HfSnSe2Te2 (Pm) was studied in rev-vdW-DF2, where its volume equals 29.3 Å^3/atom. WTa₅Ag₂ (P-4m2, no. 115) was studied in HISS, where its volume equals 17.4 Å^3/atom. In2GaBP4 (Aem2) was studied in r2SCAN meta-GGA, where its volume equals 20.2 Å^3/atom. Within DFT (PBEsol), ordered ZnTe₀.₂₅S₀.₂₅Se₀.₅ (Pm, no. 6) (Pm chemical order, 62% hetero-pairs) is found to have a volume of 22.8 Å^3/atom.